Computed values

| Compound | Symmetry | Theory | Result |
|---|---|---|---|
| Bi2ScU3Te3 | P63/mcm | r2SCAN+rVV10 | cell volume per atom 28.1 Å^3/atom |
| BiCuF6 | R-3 | r2SCAN meta-GGA | bulk elastic modulus 99 GPa |
| CaIr2O4 | R-3m | r2SCAN+rVV10 | net magnetic moment μ 0.00 μ_B/atom |
| RbP2N3F2 | P31m | r2SCAN meta-GGA | net magnetic moment μ 0.00 μ_B/atom |